DFT results

one Ir adatom at the triangular-microfaceted B step of the Cu(111) surface / DFT (PBEsol) (remark: the adatom is metastable, as it's lower once it enters or rearranges the surface) / energy change on moving from the terrace to the foot of the step -1.275 eV
lone Ni adatom at a square-microfaceted A step on Ru(0001) / DFT (PBEsol) / energy change on moving from the terrace to the foot of the step -0.974 eV
one Cu adatom at the triangular-microfaceted B step of the Ir(111) surface / RPBE / energy change on moving from the terrace to the foot of the step -0.499 eV
a single Cu adatom at a B step (with a triangular microfacet) of Au(111) / DFT (PBEsol) / energy change on moving from the terrace to the foot of the step -0.632 eV
one adsorbed Rh atom at a B-type step (triangular microfacet) of Rh(111) with an alternating Rh–Ag step edge / DFT (PBEsol) (remark: the adatom is metastable, as it's lower once it enters or rearranges the surface; the added element's arrangement is assumed) / energy change on moving from the terrace to the foot of the step -0.922 eV
a single Ru adatom at an A step (with a square microfacet) of Ag(111) / r²SCAN+rVV10 (remark: the adatom is metastable, as it's lower once it enters or rearranges the surface) / energy change on moving from the terrace to the foot of the step -0.856 eV
Mo adatom at a close-packed step on Mo(110) with Sn at alternate step-edge sites / DFT (PBEsol) (remark: the adatom is metastable, as it's lower once it enters or rearranges the surface; the added element's arrangement is assumed) / energy change on moving from the terrace to the foot of the step -0.566 eV
single Ru adatom at an A step (with a square microfacet) of fcc Co(111) / r²SCAN+rVV10 / energy change on moving from the terrace to the foot of the step -0.657 eV
one Ru adatom at the triangular-microfaceted B step of the Pt(111) surface / RPBE / energy change on moving from the terrace to the foot of the step -0.779 eV
Al self-adatom at a close-packed step on Al(100) / RPBE / energy change on moving from the terrace to the foot of the step -0.240 eV
one Ru adatom at the triangular-microfaceted B step of the Ni(111) surface / RPBE (remark: the adatom is metastable, as it's lower once it enters or rearranges the surface) / energy change on moving from the terrace to the foot of the step -0.903 eV
Ir monomer at a close-packed step on W(110) / RPBE / energy change on moving from the terrace to the foot of the step -0.059 eV
a single Mo adatom at a close-packed step of Ta(110) / r²SCAN+rVV10 (remark: the program warned about an electronic state; the slab's magnetism may be an artefact) / energy change on moving from the terrace to the foot of the step -1.233 eV
Re/Re(0001), single adatom at an A-type step / r²SCAN+rVV10 / energy change on moving from the terrace to the foot of the step -1.183 eV